* IGZO in No. 160, Sr_Ga, ordered model, charge -1, no free-carrier scattering, 1e20 defects/cm³, averaged over directions: r2SCAN + T-matrix and Boltzmann transport (remark: this method missed its lab check on dopants that give free carriers; the defect's scattering is probably a little low; the real, disordered material conducts heat much less well) lattice thermal conductivity at 300 K (free paths limited by boundaries to 20 nm) 4.70 W/(m K), lattice thermal conductivity at 300 K (free paths limited by boundaries to 100 nm) 7.59 W/(m K), lattice thermal conductivity at 300 K (free paths limited by boundaries to 1000 nm) 12.4 W/(m K)
* bare α-quartz SiO2(0001), closed by siloxane bridges, band of the Si-N stretch of N bonded to two C and Si (mixed with the symmetric N-C stretch of CH3 bonded to N; motion of the slab's own bonds; one mode per cell) at the reacting site after the step SiMe3(NMe2) → SiMe3* + NMe2*, 1.4 nm² cell: rev-vdW-DF2 (remark: the product may have lower forms) mean length of the stretching bonds 1.728 Å
* intermetallic Zr3Al in No. 221, V_Zr-C_i complex: PBEsol + defect scattering theory (remark: not checked against measurements; probably only metastable against splitting into two defects) residual resistivity in the dilute limit 49.7 μΩ cm per at.%
* dititanium nitride in No. 136, interstitial Sb (Sb_i) diffusion: PBEsol on r2SCAN geometries (remark: not checked against measurements) migration barrier (along [001]) 0.75 eV, migration barrier (in all three dimensions) 2.28 eV, solution energy at the highest saddle (against bulk Sb) 6.40 eV
* red copper oxide in No. 224, Pd_i, in the lowest form on its migration path: DFT-r2SCAN (remark: a rival form or path lies close; not checked against measurements) lowest principal value of the elastic dipole (positive if it expands the crystal) (charge 0) 3.4 eV, middle principal value of the elastic dipole (positive if it expands the crystal) (charge 0) 4.4 eV, highest principal value of the elastic dipole (positive if it expands the crystal) (charge 0) 9.1 eV
* Rh(CH2CHCH2)(CO)2(ads) → Rh(CH2CHCH)(CO)2(ads) + H(ads) on Si-terminated RhSi(011), MnP structure with axes b < a < c, at an Rh precoverage of 20.2 nm⁻², 1.58 nm² cell: optB88-vdW//rev-vdW-DF2 (remark: the same calculation in rev-vdW-DF2 missed its lab check on clean surfaces' barriers; the barrier may be too high, as the path starts above the reactants' lowest state) energy of the transition state relative to the gas-phase reactant -3.49 eV
* interstitial O near the interface of amorphous HfO2 on amorphous In3GaZn2O8, 1.0 Å into the amorphous HfO2 from interface 1, bonded to 2 Hf + 1 O + 1 Zn at charge +2, bonded to 1 Hf + 1 In + 1 Zn at charge -2: DFT-HSE06 (remark: one site in one model; this method missed its lab check) isotropic O-17 hyperfine coupling of the atom with the most spin (charge state -1) -46.1 MHz
* Si(100)(2×1) with two H atoms per dimer (one on each Si), etch step (*Si)2(*SiH)SiF + HF(g) + H2O(g) → (*Si)2SiF2 + *SiH2 + H2O(g) (HF breaking the Si-Si dimer bond, with H2O as the proton's relay; doped with As; As in place of a subsurface Si, two bonds from the site), 1.18 nm² cell: RPBE//r2SCAN+rVV10 (remark: not checked against measurements; a state is metallic, and so sensitive to the k-mesh) co-adsorption energy of both molecules before reaction (negative if bound) -0.30 eV
* Cl-for-O substitution in amorphous Ga-Zn oxide with 1 Ga to every 2 Zn: DFT-r2SCAN (remark: a learned potential made the glass; not checked against measurements; a lower hop is often missed; one hop doesn't show how mobile it is) standard deviation over sites of the lowest single-hop barrier (charge +1, Cl moves to another place) 0.46 eV
* pre-reactive complex for gas-phase ligand exchange between NiCl2 and SiH(CH3)3 to form NiHCl and SiCl(CH3)3, triplet: ωB97X-D3(BJ) entropy at 298 K and 1 bar relative to the separated reactants -132.0 J/(mol K), Ni-Si distance (additional bond between the two reactants) 2.79 Å, Ni-Si Mayer bond order (additional bond between the two reactants) 0.23, total Hirshfeld charge on the first reactant's atoms -0.21 e, net spin population on the first reactant's atoms 1.91
* RuO(OH) + H → RuO + H2O reaction with all species adsorbed on Al/Ru-terminated RuAl(110): rev-vdW-DF2 (remark: this method puts whole depositions too far uphill) reaction energy (each species adsorbed separately) 1.18 eV
* uncovered (110) surface of SnO2 with the rutile structure, ordered monolayer of the carboxylic acid C7H5F9O2 (R-COOH → RCOO* + H*, R = 1H,1H,2H,2H-perfluorohexyl, H* on a surface anion), 3.11 molecules per nm², 2 per cell: BEEF-vdW on rev-vdW-DF2 geometries (remark: this kind of calculation missed its lab check; sensitive to the slab's thickness; such changes were mostly too negative) change in work function on coating (the step in the vacuum level, with no band bending) -0.08 eV
* a single Si adatom on bare InAs(110): rev-vdW-DF2 (remark: not checked against measurements; the adatom is metastable, as it's lower once it enters or rearranges the surface) adsorption energy from the free atom (negative if bound) -2.901 eV
* Ir(111) with no preadsorbed species, gain peak (mostly the Ge-H stretch of GeH3 bonded to Ir) in the infrared difference spectrum (after less before, reacting groups only, field normal to the surface, 20 cm-1 line width) of the step GeH4 → GeH3* + H*, 1.0 nm² cell: r2SCAN+rVV10 (remark: such values missed their lab check in r2SCAN+rVV10; the product may have lower forms) harmonic wavenumber 2090 cm-1
* gaseous Nb(iPr)F4, name: tetrafluoro(isopropyl)niobium: ωB97M-V//ωB97X-D3(BJ) C 2p share of the orbital emptied by vertical ionization 50 %, Nb 4d share of the orbital emptied by vertical ionization 22 %, H 1s share of the orbital emptied by vertical ionization 15 %, F 2p share of the orbital emptied by vertical ionization 6 %, root-mean-square radius of the orbital emptied by vertical ionization 1.8 Å
* cubic Y2O3, Mn on Y's site, on the Y site with 6 O neighbours at a mean 2.28 Å, net spin 4 μB at charge +2 and 3 μB at charge +1: HISS (remark: the same atoms are lower as another defect; the host also self-traps holes; such values missed their lab check) vertical photoionization energy (hole release from charge +2) 1.99 eV
* Ag/Ru(0001) (single adatom, 1.5% biaxial tensile strain): transition-state theory on PBEsol with r2SCAN+rVV10's prefactor (remark: not checked against measurements) rate per path of hopping in the easiest direction (25 °C) 5e+10 s⁻¹
* initially bare monoclinic HfO2(-111), then modified (added HBr: 0.8 per nm²), recoil ejection of H from the surface, kick along the outward normal to the H atom, which has 1 H-O bond to the surface and lies 0.39 Å below the highest atom, 1.31 nm² cell at 0 K: r2SCAN molecular dynamics (remark: not checked against measurements; from the kinematics of one elastic head-on hit from behind, so not a sputtering threshold) minimum He ion energy to give the threshold recoil 8.64 eV, minimum Ne ion energy to give the threshold recoil 30.7 eV, minimum Ar ion energy to give the threshold recoil 57.9 eV, minimum Kr ion energy to give the threshold recoil 118 eV, minimum Xe ion energy to give the threshold recoil 184 eV, minimum electron energy to give the threshold recoil 2.55 keV
* O monovacancy near the interface of Al2O3-capped, Ga-terminated GaAs(001), 0.1 Å into the amorphous Al2O3 from interface 1, the upper cation-terminated (001) face of GaAs against Al2O3: DFT-HSE06 (remark: one site in one model; one charge is only metastable; this method missed its lab check) transition level above valence band of GaAs (-1/-2) 1.46 eV
* hydroxylated monoclinic ZrO2 (-111) surface with a bridging-OH density of 4.5 nm⁻², recoil ejection of Zr from the surface, kick along the outward normal to the Zr atom, which has 6 Zr-O bonds to the surface and lies 2.05 Å below the highest atom, 1.33 nm² cell at 0 K, one trajectory after a recoil of 23.0 eV, the departing fragment being the kicked atoms with any ligands that hung on them, less any that have broken away: r2SCAN molecular dynamics (remark: may be off, as the trajectory didn't conserve energy well) rise of the departing fragment (at 90.88 fs) 3.50 Å, rise of the departing fragment (at 131.77 fs) 4.01 Å, rise of the departing fragment (at 166.27 fs) 4.52 Å, rise of the departing fragment (at 192.8 fs) 5.00 Å
* otherwise clean GaP(110), reaction CH3* + H* → CH4(g) (recombinative desorption) at two bonded surface atoms (Ga-CH3 and P-H), 1.25 nm² cell: transition-state theory on HSE06-D3(BJ)//r2SCAN+rVV10 (remark: r2SCAN+rVV10 missed its lab check on barriers; a higher saddle may lie on the way) log10 of the rate constant of crossing the barrier in s⁻¹ (400 °C) -1.0, log10 of the rate constant of crossing the barrier in s⁻¹ (550 °C) 1.5, log10 of the rate constant of crossing the barrier in s⁻¹ (700 °C) 3.2
* surface reaction between WF6* and AlH3* giving WF5* and AlH3F* on tungsten (110): RPBE//rev-vdW-DF2 (remark: this method puts whole depositions too far uphill; an adsorbed state has a lower form, perhaps behind a barrier) reaction energy (each species adsorbed separately) -2.58 eV
* reaction CH3CH(CH2)CH3* → CH3C(CH2)CH3* + H* on Al-terminated θ-CuAl2(001) precovered with 2.7 (Cp) per nm², 1.83 nm² cell: rev-vdW-DF2 (remark: not checked against measurements; the layer rearranges into a higher form than its reference, and a lower one may exist) reaction energy (each species adsorbed separately) -0.08 eV
* elementary step AlH2(CH3)* → AlH(CH3)* + H* on D0₂₃-type ZrAl3(110) with Al termination: harmonic transition-state theory on rev-vdW-DF2 (remark: this method missed its lab check on barriers) log10 of the forward rate constant in s⁻¹ (200 °C) 10.5, log10 of the forward rate constant in s⁻¹ (300 °C) 11.1, log10 of the forward rate constant in s⁻¹ (400 °C) 11.5, log10 of the backward rate constant in s⁻¹ (300 °C, per site at unit coverages) 11.8, log10 of the reaction probability per collision from the gas (300 °C) 0.0